DFT results

PBE gives tetragonal V2Se5 [I4/mmm] an E_f of -0.2 eV/atom.